Calculated properties

With vdW-DF, we obtain for a neutral Ag vacancy in BaAgAlH6 (space group F-43m) (36-atom cell, from the pure elements) (remark: doubtful: it includes the strain energy of another functional's geometry) a defect formation enthalpy ΔHf of -0.46 eV.
Calculations on TaNb3Mn2Ru6 (space group I4mm) with AM05 yield a density of electronic states g(E) within roughly 0.4 eV on either side of the Fermi level of 0.748 states/eV per atom, a spin polarization around the Fermi energy of 13.73 % and a largest local magnetic moment (spin contribution) of 3.507 μ_B.